Calculations on the reaction Sn-O-H* + Ti(OMe)4 → Sn-O-Ti(OMe)3* + MeOH (next cycle's ligand exchange; following O-H* + SnCl4 → O-SnCl3* + HCl and then O-SnCl3* + H2O → O-SnCl2(OH)* + HCl and then O-SnCl2(OH)* + H2O → O-SnCl(OH)2* + HCl and then O-SnCl(OH)2* + H2O → O-Sn(OH)3* + HCl; the grafted Sn is bonded to one O and one OH of the surface) on α-cristobalite SiO2(101) with 4.9 single silanols per nm² (1.63 nm² cell) with transition-state theory on r2SCAN+rVV10 (remark: this method missed its lab check on barriers; a lower path may exist; other bonds change too; the products lie above the transition state; the starting surface has a lower form) yield a base-10 logarithm of the forward reaction rate constant (s⁻¹) from the adsorbed complex at 100 °C of 3.2, a base-10 logarithm of the forward reaction rate constant (s⁻¹) from the adsorbed complex at 200 °C of 5.2, a base-10 logarithm of the forward reaction rate constant (s⁻¹) from the adsorbed complex at 300 °C of 6.4 and a base-10 logarithm of the forward reaction rate constant (s⁻¹) from the adsorbed complex at 400 °C of 7.3.

With transition-state theory on rev-vdW-DF2//r2SCAN+rVV10, we obtain for the reaction N-Ti(NH2)2(NMe2)* + NH3 → N-Ti(NH2)3* + HNMe2 (co-reactant's ligand exchange; following N-H* + Ti(NMe2)4 → N-Ti(NMe2)3* + HNMe2 and then N-Ti(NMe2)3* + NH3 → N-Ti(NH2)(NMe2)2* + HNMe2 and then N-Ti(NH2)(NMe2)2* + NH3 → N-Ti(NH2)2(NMe2)* + HNMe2; the grafted Ti is bonded to one NH of the surface) on (0001) surface of β-Si₃N₄ covered with NH₂ (6.0 nm⁻²) and NH (6.0 nm⁻²) (calculated in a cell of 1.50 square nanometers) (remark: r2SCAN+rVV10 missed its lab check on barriers) a base-10 logarithm of the forward reaction rate constant (s⁻¹) from the adsorbed complex at 300 °C of 5.7 and a base-10 logarithm of the forward reaction rate constant (s⁻¹) from the adsorbed complex at 400 °C of 6.8.

Calculations on the etch step (*Si)SiF3 + Cl(g) → *Si• + SiClF3(g) (Cl• breaking the last Si-Si back bond; once the site has reacted with 2 F2) on mono-F-terminated Si(110), one F per top-layer Si (simulation cell with a 1.25 nm² cross-section parallel to the surface) with transition-state theory on HSE06-D3(BJ)//r2SCAN+rVV10 with a ωB97M-V cluster correction (remark: r2SCAN+rVV10 missed its lab check on barriers; a barrierless path may exist; semilocal DFT tends to lower or remove radicals' barriers) yield a log10 of the surface reaction rate constant in s⁻¹ at 25 °C, from the adsorbed state of 4.0.